[PBE+D3(BJ)] SbSe₃ (space group P4/mmm), constrained to the AgSe₃ lattice: density of states within about 0.2 eV of the Fermi energy = 0.494 states/eV per atom, Fermi velocity averaged over the Fermi surface = 11.88 10⁵ m/s
[DFT-PBEsol] ferroelectric LiTaO₃, -1% axial strain in the [112̄0] direction: strain-induced change in total energy = 0.787 meV/atom, applied uniaxial stress (σ > 0 for tension) = -2.026 GPa
[GLLB-SC] Sr₃SiSe (space group P3m1) (remark: doubtful): average electron effective mass = 0.25 m_0
[DFT-PBEsol] RbN2 (space group I4/mmm): density of states within about 0.2 eV of the Fermi energy = 0.640 states/eV per atom, Fermi velocity averaged over the Fermi surface = 3.413 10⁵ m/s